crystal, case, method, remark, result
bulk InAs (F-43m) in which 3.12% of the indium sites are occupied by beryllium (impurity density 5.6×10²⁰ cm⁻³), "ordered doping with neutral centers, lattice parameters constrained to undoped r2SCAN+rVV10 values, excluding spin-orbit coupling", HSE06 on r2SCAN geometries, this method missed its lab check, blue shift of the absorption edge 0.398 eV; optical effective mass of the valence-band holes 0.459 mₑ; bare free-carrier plasmon energy 1.29 eV
aqueous half-reaction [SnCl2(OH)2(H2O)2] + 2 H⁺ + 2 e⁻ ⇌ [SnCl2(H2O)2] + 2 H2O, -, ωB97M-V/SMD//B3LYP-D4 with 12 explicit outer waters plus a DLPNO-CCSD(T) correction found without them, the method's mean absolute error on like measurements is 0.09 V, standard half-cell reduction potential versus SHE 0.08 V